Calculated properties

B2Co2RuSm (021) (#65) by DFT (r2SCAN) -> surface energy per unit area 2.21 J m-2